First-principles data

Compound  Symmetry  Method  Result
C12H8CuN6O7  C2/c, #15  r²SCAN+rVV10  Cu magnetic moment 0.65 μB
Li3InPu3S8  R-3m, #166  r2SCAN  Pu magnetic moment 4.50 μB
VAu7  Fm-3m, #225  r2SCAN  V magnetic moment 2.70 μB
CoNi4  I4/m, #87  r2SCAN  Co magnetic moment 2.01 μB; Ni magnetic moment 0.79 μB
ytterbium oxide hydroxide  Pnma, #62  r2SCAN  Yb magnetic moment 0.94 μB
CaRh2RuO6  R3  r2SCAN  Ru magnetic moment 1.06 μB
CsTl2CeF6  P21/c  r²SCAN+U  Ce magnetic moment 0.93 μB
CaMnCoP2  I-4m2  r2SCAN  Ca magnetic moment 0.03 μB; Mn magnetic moment 2.81 μB; Co magnetic moment -1.16 μB; P magnetic moment -0.07 μB